DFT results

Compound & Case & Functional & Remark & Result \\
\hline
amorphous SiO2 with 4.1 F per nm² & etch step (*O)SiF3 + HCl(g) → *OH + SiClF3(g) (HCl breaking the last Si-O back bond; once the site has reacted with 1 HF), at the Si that starts bonded to F at 1.56, F at 1.57, F at 1.57 and O at 1.61 Å, whose 1.61 Å bond breaks, 1.45 nm² cell & transition-state theory on r²SCAN+rVV10 & this method missed its lab check on barriers; one patch of a glass that a learned potential made; one site of one small amorphous model; the surface is metastable, as it has a lower form & common logarithm of the rate in s⁻¹ per empty site for crossing the barrier from the gas at 1 Torr and 25 °C -16.0; common logarithm of the rate in s⁻¹ per empty site for crossing the barrier from the gas at 1 Torr and 250 °C -8.1; common logarithm of the rate in s⁻¹ per empty site for crossing the barrier from the gas at 1 Torr and 600 °C -3.9; log10 of the elementary-step rate constant in s⁻¹ from the adsorbed state at T = 25 °C -9.7; log10 of the elementary-step rate constant in s⁻¹ from the adsorbed state at T = 250 °C -0.8 \\
Si(110), with one H on each top Si atom & reaction Si-H* + HfCl4 → Si-HfCl3* + HCl (ligand exchange on a hydrogen-ended surface), 1.25 nm² cell & transition-state theory on RPBE//r²SCAN+rVV10 & not checked against measurements & lg(r/s⁻¹) per free surface site, gas → TS, 1 Torr, 100 °C -34.7; lg(r/s⁻¹) per free surface site, gas → TS, 1 Torr, 200 °C -27.0; lg(r/s⁻¹) per free surface site, gas → TS, 1 Torr, 300 °C -21.9; lg(r/s⁻¹) per free surface site, gas → TS, 1 Torr, 400 °C -18.3 \\
clean Si(001)-(2×1) with a top layer of Ge & reaction Si2H6(g) → Si2H5* + H* (dissociative adsorption) at the two atoms of one dimer (bare Ge and bare Ge), A = 2.36 nm² per surface cell & transition-state theory on rev-vdW-DF2//r²SCAN+rVV10 & r2SCAN+rVV10 missed its lab check on barriers & lg(r/s⁻¹) per free surface site, gas → TS, 1 Torr, 400 °C 0.6; lg(r/s⁻¹) per free surface site, gas → TS, 1 Torr, 600 °C 0.9; lg(r/s⁻¹) per free surface site, gas → TS, 1 Torr, 800 °C 1.1; lg(r/s⁻¹) per free surface site, gas → TS, 1 Torr, 1000 °C 1.3; log10 k_ads→TS (k in s⁻¹) at 400 °C 7.7; log10 k_ads→TS (k in s⁻¹) at 600 °C 8.6 \\